Computed values

| Compound | Space group | Functional | Remark | Result |
|---|---|---|---|---|
| SrPd2GeSb | P4/nmm | r2SCAN | - | reflectance dip wavelength 410 nm; reflectance at the dip minimum 21 % |
| CuSnF6 | P-1 | r2SCAN | - | density-of-states mass of conduction electrons 40 m0; effective density of states in the conduction band at 300 K 6.4e+21 cm^-3; energy distance to the next-lowest conduction band with the same spin orientation 1.74 eV; effective mass of holes 14 m0; m_h* (DOS) 9.7 m0; effective density of states in the valence band at 300 K 7.6e+20 cm^-3 |
| RbNpSbO6 | Imma | r²SCAN+U | - | heat of formation -2.33 eV/atom |
| YMg4Pd15 | P4/mmm | r2SCAN | - | resistivity–mean free path product along the worst axis 15.3 ×10⁻¹⁶ Ω m² |
| LaFeP2 | P4/nmm | r2SCAN | - | Bader volume averaged over La sites 20.9 Å^3; Bader volume averaged over Fe sites 11.5 Å^3; Bader volume averaged over P sites 21.4 Å^3 |
| Li2Fe3VO8 | R-3m | r²SCAN+U | - | nearest-neighbour bond length d(V–O) 1.89 angstrom; nearest-neighbour bond length d(Li–O) 1.93 angstrom; nearest-neighbour bond length d(Fe–O) 1.97 angstrom |
| Mg4Rh2PtAu | R-3m | r2SCAN | - | volume per atom 15.3 A^3/atom |
| ordered Mg0.5Zn0.5Ga | Pnma | r2SCAN | - | ε_1 at 633 nm -13; Im(ε) at 633 nm 51 |
| niobium phosphide | I41md | r2SCAN | - | imaginary part of the interband dielectric function at 0.5 eV 38; imaginary part of the interband dielectric function at 0.75 eV 31; imaginary part of the interband dielectric function at 1 eV 32; imaginary part of the interband dielectric function at 1.25 eV 21; imaginary part of the interband dielectric function at 1.5 eV 20; imaginary part of the interband dielectric function at 2 eV 22 |
| Ni3V2S8 | Pbam | r2SCAN | - | bulk elastic modulus 41 GPa |
| Ag5Ga3 | Immm | r2SCAN | - | CIE 1976 lightness 88; CIELAB a* 2; CIELAB b* (+ yellow, − blue) 1; C* value in CIELAB color space 3 |
| HgUO4 | Cmmm | r²SCAN+rVV10 | - | bulk elastic modulus 86 GPa |
| Cu5(SeO3)4Cl2 | P21/c | r2SCAN | - | elastic constant C46 -0.7 GPa |
| CsCuAlF6 | Pnma | r²SCAN+U | - | hull distance 0.0 meV per atom; density 4.41 g cm⁻³ |
| CuPdSe4 | C2/m | r2SCAN | - | volume per atom 19.5 A^3/atom |
| VFe4Pt5 | P4/mmm | r2SCAN | - | resistivity–mean free path product along the worst axis 44.2 ×10⁻¹⁶ Ω m² |
| TiNi5Si | P4/mmm | r2SCAN | metallic, and in good metals electrons carry most of the heat | B/G 2.28; longitudinal wave speed c_L 6.52 km s⁻¹; transverse sound velocity 3.43 km s⁻¹; average speed of sound 3.83 km s⁻¹; Θ_D 503 K; minimum lattice thermal conductivity 1.4 W m⁻¹ K⁻¹ |
| C2HN3PbS | Pbca | r²SCAN+rVV10 | - | nearest-neighbour bond length d(C–H) 1.08 angstrom; nearest-neighbour bond length d(C–N) 1.33 angstrom; nearest-neighbour bond length d(C–S) 1.74 angstrom; nearest-neighbour bond length d(Pb–N) 2.44 angstrom |
| Zr5AlSn3 | P63/mcm | r2SCAN | - | total DOS at the Fermi energy calculated with SOC 0.64 per eV per atom |
| Zr8Co2Ru | C2/m | r2SCAN | - | volume-normalized absorption cross section of a small nanosphere in water (400–700 nm) 11 μm²/μm³; volume-normalized absorption cross section of a small nanosphere in water (700–1350 nm) 3.9 μm²/μm³ |
| MgV6O5F19 | P1 | HSE06 | - | maximum absolute site-projected moment within V spheres 0.74 μ_B |
| Ba3CdIrO6 | R-3c | r2SCAN | - | volume per atom 16.1 A^3/atom |
| K2TlAs | Pbcm | r²SCAN+rVV10 | - | CIE 1976 lightness 66; CIELAB a* -3; CIELAB b* (+ yellow, − blue) -2; C* value in CIELAB color space 3 |
| C32H22F2N6NiS4 | P-1 | r²SCAN+rVV10 | - | hull distance 310 meV per atom; crystal binding energy relative to isolated atoms 5.15 eV/atom; density 1.63 g cm⁻³ |